Computed values

InTlF6 (indium thallium fluoride) (#147)
functional: PBEsol
energy relative to the R-3 order: -2.141 meV/atom

CdLa2MnO6 (cadmium lanthanum manganese oxide) (#146), R3 chemical order, 57% hetero-pairs
functional: mBEEF
remark: doubtful: it includes the strain energy of another functional's geometry
energy relative to the R-3 order: 49.22 meV/atom